MgNb$_{2}$Ir$_{3}$ in P4/mmm, no. 123, (1 0 1) surface, 11.3-Å-thick slab | mBEEF | calculated energy band gap 0.00 eV
HfIrCuAl in F$\bar{4}$3m, no. 216, Zr$_{\mathrm{Hf}}$ center, 1-in-8 replacement | r2SCAN+SOC | energy of substitution 0.09 eV
TiPtSTe$_{3}$ in P3m1, no. 156, P$_{\mathrm{S}}$ center, 1-in-4 replacement | r2SCAN+D3(BJ) | unit-cell parameter a 3.856 Å | lattice constant c 11.49 Å | mean dopant-site bond length (CN = 3) 2.458 Å | relative change in volume per atom -1.051 %
NaPbIrH$_{6}$ in F$\bar{4}$3m, no. 216, (1 1 0) surface, 7.8-Å-thick slab | r2SCAN | electron affinity χ 2.72 eV
Hf$_{3}$Zr$_{2}$C$_{2}$N$_{3}$ in I4mm, no. 107, (1 1 0) surface, 4.6-Å-thick slab | SOGGA (remark: doubtful: the k-mesh, or the interpolation on it, may be too coarse) | workfunction 2.64 eV
RuRh$_{4}$ in C2/m, no. 12, O$_{\mathrm{i}}^{0}$ center, rhodium-rich, 30 atoms/cell | r2SCAN | E$_{form}$ 1.04 eV
ZnAl in P4/nmm, neutral Zn vacancy, 32-atom cell, Zn-rich | r2SCAN+rVV10 | E$_{form}$ 0.60 eV
Cs2TcBr4I2 in I4/mmm, (101) surface, 12.4 Å film | r2SCAN+SOC (remark: doubtful: it includes the strain energy of another functional's geometry) | surface energy σ 0.09 J m⁻²
Sc4Ag2HgAl in C2/m | r2SCAN | cell volume per atom 20.3 A^3/atom
HfPt$_{2}$Cu in I4/mmm, no. 139, (1 0 0) surface, 4.0-Å-thick slab | PBEsol (remark: doubtful) | DOS near E$_{F}$ (about ±0.2 eV) 0.768 states/eV per atom
SrPtZn in P63/mmc | r2SCAN | DOS near E$_{F}$ (about ±0.2 eV) 0.370 states/eV per atom
Ni$_{3}$GeSe$_{4}$ in I$\bar{4}$2m, no. 121 | PBEsol+DMFT | maximum PM-phase persistent d-shell moment 0.301 μ_B | largest instantaneous d-electron local moment 1.058 μ_B | quasiparticle mass enhancement factor m*/m$_{b}$ 1.891
B6PAs3Sb2 in P3m1, neutral P vacancy, 48-atom cell | LDA | total spin magnetic moment of the cell 1 μ_B
Ti$_{2}$TaNi$_{2}$Al$_{5}$ in P4/mbm, no. 127, v$_{\mathrm{Al}}^{0}$ center (next to 4 Al, 4 Ni and 4 Ti), supercell size: 40 atoms | PBEsol | DOS near E$_{F}$ (about ±0.4 eV) 0.622 states/eV per atom
Pd$_{5}$Cu$_{2}$Sb in I4/mmm, no. 139, (1 0 0) surface, 10.1-Å-thick slab | HSE06 | calculated energy band gap 0.00 eV
CsK$_{2}$Br$_{3}$ in Immm, no. 71, (0 1 0) surface, 3.4-Å-thick slab | PBEsol | electron affinity χ 1.44 eV